DFT results

## clean m-HfO2(-111), one impact of a neutral 25 eV C atom, θ = 0° from the surface normal, impact parameter b = 0.80 Å (O, depth 1.2 Å) and 1.59 Å (Hf, depth 1.2 Å), T_slab = 0 K, depth = 0 at the topmost host atom, negative above
r2SCAN molecular dynamics results
remark: the total energy wasn't well conserved; one trajectory, not a mean
ΔPE at 0.4 fs: -0.13 eV
ΔPE at 3.6 fs: -0.31 eV
ΔPE at 6.7 fs: -0.55 eV
ΔPE at 9.8 fs: -0.69 eV
ΔPE at 12.9 fs: -0.53 eV
ΔPE at 16 fs: 5.27 eV

## α-cristobalite SiO2(101) with trimethylsiloxy and OH coverages of 2.4 and 2.4 nm⁻², one impact of a neutral 25 eV Ar atom, along the surface normal, aiming point 0.1 Å from the uppermost Si atom, trajectory missing H 2.2 Å above the top by 0.87 Å and C 1.2 Å above the top by 1.28 Å, 0 K slab, depth d > 0 below the host's highest atom, d < 0 above it
r2SCAN molecular dynamics results
remark: the total energy wasn't well conserved; one trajectory, not a mean
ΔPE at 40.6 fs: 13.30 eV
ΔPE at 46.2 fs: 12.36 eV
ΔPE at 96.6 fs: 14.14 eV
ΔPE at 142.1 fs: 12.91 eV
ΔPE at 164.7 fs: 13.02 eV
ΔPE at 210.4 fs: 11.07 eV

## rearranged form of amorphous Al2O3 with F, then modified (O replaced by 2 F: 0.9 per nm²), recoil ejection of AlF from the surface, kick along the outward normal to the group AlF as a whole with ligands that it shared with its neighbours, which has 3 Al-O, 1 Al-F and 1 F-Al bonds to the surface and whose Al lies 3.95 Å below the highest atom, 1.11 nm² cell at 0 K, one trajectory after a recoil of 27.5 eV
r2SCAN molecular dynamics results
remark: a learned potential made the glass
ΔPE at 5.09 fs: 2.66 eV
ΔPE at 10.61 fs: 7.28 eV
ΔPE at 16.87 fs: 11.04 eV
ΔPE at 23.86 fs: 12.16 eV
ΔPE at 33.2 fs: 12.79 eV
ΔPE at 43.93 fs: 14.45 eV

## surface obtained by adding 10.2 Cl atoms per nm² to pristine Si(100) with tilted dimers in p(2×2) order, one impact of a neutral 50 eV Ar atom, 0° incidence, targeted 0.1 Å from the highest atom, which is Cl, passing 0.10 Å from Cl 1.0 Å over the top and 1.68 Å from Si level with the top, 0 K slab, z positive into the surface from the host's highest atom
r2SCAN molecular dynamics results
remark: one trajectory, not a mean
ΔPE at 0.8 fs: 0.00 eV
ΔPE at 5 fs: 0.12 eV
ΔPE at 9.2 fs: 1.35 eV
ΔPE at 13.6 fs: 8.83 eV
ΔPE at 18.9 fs: 24.76 eV
ΔPE at 20.3 fs: 22.85 eV

## clean Si0.5Ge0.5(100) with the p(2×2) buckled-dimer reconstruction, one impact of a neutral 50 eV Ar atom, incident at 30° from the normal, on a line that passes 1.60 Å from Ge 1.5 Å below the top and 0.75 Å from Ge 2.9 Å below the top, slab at 0 K, depths below the host's highest atom, negative above it
r2SCAN molecular dynamics results
remark: one trajectory, not a mean
ΔPE at 166.2 fs: 15.25 eV
ΔPE at 502.2 fs: 7.41 eV

## β-phase Si3N4(0001), clean and reconstructed, one impact of a neutral 25 eV He atom, θ = 0° from the surface normal, impact parameter b = 1.78 Å (N, depth 0.8 Å) and 0.46 Å (Si, depth 1.9 Å), T_slab = 0 K, depth = 0 at the topmost host atom, negative above
r2SCAN molecular dynamics results
remark: the pseudopotentials make the closest collision's repulsion too low; one trajectory, not a mean
ΔPE at 11.3 fs: 9.27 eV
ΔPE at 13.9 fs: 5.63 eV
ΔPE at 21 fs: 7.62 eV
ΔPE at 28.6 fs: 5.91 eV
ΔPE at 35.6 fs: 5.32 eV
ΔPE at 42.5 fs: 4.74 eV

## (111)-oriented copper with 6.1 × 10¹⁴ oxygen atoms/cm² added to its bare surface, recoil ejection of Cu from the surface, kick along the outward normal to Cu, 9 Cu-Cu and 1 Cu-O bonds to the surface, 1.13 Å below the highest atom, 0.66 nm² cell at 0 K, one trajectory at 7.139 eV recoil
r2SCAN molecular dynamics results
ΔPE at 12.89 fs: 0.55 eV
ΔPE at 23.27 fs: 0.73 eV
ΔPE at 36.31 fs: 1.72 eV
ΔPE at 47.91 fs: 2.54 eV
ΔPE at 63.17 fs: 3.26 eV
ΔPE at 80.34 fs: 3.79 eV